First-principles data

MgO₄Ti₂ [P2₁] by r2SCAN+U shifted to the HSE06 gap -> refractive index n along [010] at λ = 589 nm 1.94, n(589 nm) at 31° from the a axis 2.28, index of refraction at 589 nm for light polarized 31° from the c-axis 2.40
Ba3SrP2N6 [P-3m1] by r2SCAN shifted to the HSE06 gap -> RI at 589 nm (polarization ⊥ c) 2.24, refractive index n_c at 589 nm 2.04
C₁₅H₁₆BrNO₄ [P2₁] by r2SCAN+rVV10 shifted to the HSE06 gap -> refractive index n along [010] at λ = 589 nm 1.68, refractive index along the a axis at 589 nm 1.72, index of refraction at 589 nm for light polarized perpendicular to the ab-plane 1.78
MnO₇P₂Rb [P2₁/c] by r2SCAN+U shifted to the HSE06 gap -> index of refraction at 589 nm for light polarized perpendicular to the ab-plane 1.62, refractive index along the a axis at 589 nm 1.74, refractive index n along [010] at λ = 589 nm 1.79